Sn<sub>4</sub>Cu<sub>3</sub>Au (P-3m1) / PBE / E<sub>form</sub> -0.08 eV atom⁻¹
Ag<sub>3</sub>Ni (Pm-3m) / PBEsol / intraband plasma frequency ω<sub>p</sub> (isotropic average) 5.723 eV / ⟨ρλ⟩ (orientational average) 9.360 10⁻¹⁶ Ω m² / mixing enthalpy (reference states: Ni and Ag, both in space group Fm-3m) 181.5 meV per atom
MgTe (magnesium telluride), slab cut parallel to the (11-20) plane, around 9 angstroms thick, outermost tellurium swapped out for selenium / PBE / electron affinity (EA) 3.36 eV
NaCl-type scandium monobismuthide, (001) surface, t<sub>film</sub> = 5.9 Å / MS2 (remark: doubtful: it includes the strain energy of another functional's geometry) / surface energy 0.57 J/m²
Ti<sub>3</sub>Sr<sub>2</sub>BaO<sub>9</sub> (P4/mmm), O<sub>i</sub>[0], 30-atom supercell, referenced to the pure elements / r2SCAN+rVV10 (remark: doubtful: it includes the strain energy of another functional's geometry) / defect formation energy 4.66 eV
ordered Mg<sub>0.5</sub>Zn<sub>0.5</sub>Te (R3m), (11-20) surface, t<sub>film</sub> = 8.8 Å / PBEsol / average nearest-neighbour interatomic distance 2.633 Å / film thickness (nucleus to nucleus) 7.362 Å / minimum atomic pair distance r<sub>min</sub> 2.571 Å
hexagonal cadmium monosulfide, Mn<sub>Cd</sub>, Mn doping level: 25% / LDA / a 4.035 Å / c 6.552 Å / avg. dopant–NN distance (4 neighbors) 2.392 Å / relative variation of the volume per atom -4.154 %
IrRu (P-6m2), (11-20) surface, t<sub>film</sub> = 5.5 Å / PBE / mean density of states in a window of roughly ±0.2 eV centred on E<sub>F</sub> 1.691 states/eV per atom